Calculated properties

formula  symmetry  method  remark  result
CuScHfS4  Imma  HSE06+SOC  -  undoped conductivity over relaxation time (a, 600 K) 0.00071 ×10¹⁸ per Ω m s; undoped conductivity over relaxation time (a, 900 K) 0.025 ×10¹⁸ per Ω m s; undoped conductivity over relaxation time (b, 600 K) 0.00068 ×10¹⁸ per Ω m s; undoped conductivity over relaxation time (b, 900 K) 0.024 ×10¹⁸ per Ω m s; undoped conductivity over relaxation time (c, 600 K) 0.00059 ×10¹⁸ per Ω m s; undoped conductivity over relaxation time (c, 900 K) 0.020 ×10¹⁸ per Ω m s
LaNb₇O₁₂  P2₁/c  r2SCAN+SOC  The undoped crystal's own electrons and holes change the coefficient by 10 μV/K or more up to 10¹⁹ per cm³ at 600 K and up to 10²⁰ at 900 K, and the second set's often at heavier doping and lower temperature too. Those values hang on the gap, and on giving electrons and holes the same relaxation time. r2SCAN usually makes a gap too narrow. In the DFT code and without spin-orbit coupling, HSE06 gives these bands a gap of 1.21 eV  undoped conductivity over relaxation time (best conducting, 300 K) 3.1e-05 ×10¹⁸ per Ω m s; undoped conductivity over relaxation time (best conducting, 600 K) 0.020 ×10¹⁸ per Ω m s; undoped conductivity over relaxation time (best conducting, 900 K) 0.18 ×10¹⁸ per Ω m s; undoped conductivity over relaxation time (second, 300 K) 1.8e-05 ×10¹⁸ per Ω m s; undoped conductivity over relaxation time (second, 600 K) 0.015 ×10¹⁸ per Ω m s; undoped conductivity over relaxation time (second, 900 K) 0.15 ×10¹⁸ per Ω m s
silicon ditelluride (SiTe₂)  I4̄2d  HSE06+SOC  -  undoped conductivity over relaxation time (900 K) 0.0011 ×10¹⁸ per Ω m s
sylvanite (AgAuTe₄)  -  HSE06+SOC  -  undoped conductivity over relaxation time (third, 300 K) 0.18 ×10¹⁸ per Ω m s; undoped conductivity over relaxation time (third, 600 K) 1.0 ×10¹⁸ per Ω m s; undoped conductivity over relaxation time (third, 900 K) 3.0 ×10¹⁸ per Ω m s